Formula & Case & Method & Remark & Shortest bond from adsorbate H to surface Si [Å] \\
\hline
adsorbed H atom on the Si-terminated NbSi2(10-12) surface precovered with 5.9 N atoms/nm² & 1.53 nm² cell & rev-vdW-DF2 & the surface itself rearranges; the layer has a lower arrangement that the search missed & 1.55 \\